Simulation summary

tetragonal CeRuSi in P4/nmm by DFT (r2SCAN) -> wavelength (dip in reflectance) 410 nm, reflectance (dip in reflectance) 43 %
monoclinic Ca2HfTaAs4 in P2/m by DFT (r2SCAN) -> resistivity times mean free path along worst axis 50.9 ×10⁻¹⁶ Ω m²
monoclinic Na5TlF6 in C2/m by DFT (r2SCAN) -> hole mass (at 3° from [101]) 5.7 m_e, hole mass (along b) 7.9 m_e, hole mass (at 3° from [10−1]) 12 m_e
orthorhombic Cs2CuMgCl5 in Cmc21 by r²SCAN+rVV10 -> energy of formation -1.91 eV per atom